Simulation summary

r2SCAN+rVV10 run on monoclinic Eu2Cd2As3 in C2/m finished: elastic constant (C46) = -3.3 GPa